{"compound": "SSeTa", "space_group": "P63mc, #186", "system": "neutral interstitial H, 24-atom supercell, referenced to the pure elements", "method": "DFT-LDA", "remark": "doubtful: it includes the strain energy of another functional's geometry", "E_f [eV]": 0.1}
{"compound": "GeSi5", "space_group": "P-3m1", "system": "C substituting for Ge, 1 in 6", "method": "PET-OMAD-S (machine-learned potential)", "substitution energy E_sub [eV]": 0.9}
{"compound": "tungsten(IV) telluride", "system": "ultrathin sheet", "method": "DFT-LDA", "lattice parameter a [Å]": 3.461, "height difference Δz between the highest and lowest atoms [Å]": 3.597}
{"compound": "anatase titanium(IV) oxide (1 1 0)", "system": "d_slab = 6.7 Å", "method": "RPBE", "E_vac − E_CBM [eV]": 4.1, "experimental value": "TiO2 (anatase, I41/amd): electron affinity 4.1 eV (conduction band minimum relative to vacuum)"}
{"compound": "orthorhombic molybdic anhydride", "system": "ultrathin sheet, 1 layer thick", "method": "GGA-PBEsol", "E_vac − E_CBM [eV]": 6.6, "experimental value": "MoO3 (Pnma): electron affinity 6.4 eV"}
{"compound": "ZrRuN2", "space_group": "R-3m", "method": "PET-OMat-S+D3(BJ) (machine-learned potential)", "mean atomic volume [Å3/atom]": 10}
{"compound": "ordered LiTa0.5Nb0.5O3 (11-20)", "space_group": "R-3, #148", "system": "d_slab = 5.2 Å", "method": "r²SCAN", "E_vac − E_CBM [eV]": 3.3}
{"compound": "Cr3AlO4Cl4", "system": "sheet", "method": "GGA-PBE", "remark": "doubtful", "E_vac − E_CBM [eV]": 4.7}